Computed values

At the transition-state theory on r2SCAN+rVV10 level, the reaction Ru(EtCp)* + H2 → RuH(EtCp)* + H* (with that H on an atom that held the fragment) on methylated amorphous SiO2 (a model of SiOCH), with 2.8 Si-CH3 and 1.4 OH per nm², carrying the product of O-H* + Ru(EtCp)(NC4H4) → O-Ru(EtCp)* + pyrrole (1.45 nm² cell, gas at 10 Pa) (remark: not checked against measurements; one patch of a glass that a learned potential made; the reference surface relaxed to a lower form; the slab may have a lower form) shows an Arrhenius parameter E_a for the rate constant from the adsorbed state at 250 °C of 1.01 eV, a log10(A / s⁻¹) for the reaction from the adsorbed state at 250 °C of 13.0, a common logarithm of the forward reaction rate coefficient (per second, from the adsorbed state) at 250 °C of 3.3 and a log10 of the forward rate per site in s⁻¹ at 250 °C, ignoring the reverse reaction of -2.1.
At the HSE06-D3(BJ)//r2SCAN+rVV10 level, the reaction N-H* + Ru(tmm)(CO)3 → N-Ru(CO)3(tmm·H)* (Ru(tmm)(CO)3 = tricarbonyl(trimethylenemethane)ruthenium) on aminated monoclinic HfO2(001), with 3.8 bridging NH2 and 3.8 bridging OH per nm² (1.06 nm² cell) (remark: not checked against measurements; the slab has a lower form) shows an E(adsorbed products) − E(separated reactants) of 0.08 eV.
At the transition-state theory on optB88-vdW//r2SCAN+rVV10 level, the reaction AlCl3 → AlCl2* + Cl* at a full inhibitor layer of aniline (bound by aniline → C6H6N* + ½ H2; 5.4 per nm²), less one molecule per cell, on bare copper(111) (supercell area 1.48 nm², p_gas = 10 Pa) (remark: not checked against measurements; from a constrained structure, not a true saddle; the top may be a constrained point on the way into the layer; with estimated vibrations) shows a common logarithm of the forward reaction rate coefficient (per second, from the adsorbed state) at 250 °C of 4.8.
At the transition-state theory on rev-vdW-DF2//r2SCAN+rVV10 level, the reaction MoCl5 → MoCl4* + Cl* at a full inhibitor layer of benzaldehyde (bound by benzaldehyde → benzaldehyde*; 2.2 per nm²), less one molecule per cell, on bare (100) face of TiN (supercell area 1.78 nm², p_gas = 10 Pa) (remark: not checked against measurements; an unconfirmed saddle; its electronic state is in doubt; other bonds change too; the inhibitors move aside, over an unknown barrier; with estimated vibrations) shows an Arrhenius parameter E_a for the rate constant from the adsorbed state at 400 °C of 0.80 eV, a common logarithm of the forward reaction rate coefficient (per second, from the adsorbed state) at 400 °C of 7.2, a log10(k_−1/s⁻¹) for the reverse step at 400 °C of 6.8 and a log10 of the forward rate per site in s⁻¹ at 400 °C, ignoring the reverse reaction of 4.1.
According to optB88-vdW//r2SCAN+rVV10, tetrakis(dimethylamido)hafnium adsorbed on a full inhibitor layer of phenol (bound by phenol → C6H5O* + ½ H2; 2.7 per nm²), less one molecule per cell, on bare W(110) (1.48 nm² cell) (remark: not checked against measurements; its electronic state is in doubt) has a ΔE_ads for the molecularly adsorbed state (negative = stable) of -1.15 eV.
At the r2SCAN+rVV10 level, the reaction [C4H10O3Si]H* + HfCp(NMe2)3 → [C4H10O3Si]Hf(C5H5)(NMe2)2* + HNMe2 (HfCp(NMe2)3 = (cyclopentadienyl)tris(dimethylamido)hafnium) at a full inhibitor layer of butyltrihydroxysilane (bound by Si(nBu)(OH)3 → SiC4H11O3* + ½ H2; 5.1 per nm²), less one molecule per cell, on bare ruthenium(0001) (simulation cell cross-section 1.57 nm²) (remark: not checked against measurements; a product has no bond to the surface, and might desorb; the reference layer relaxed to a lower form) shows an E(adsorbed products) − E(separated reactants) of 0.18 eV.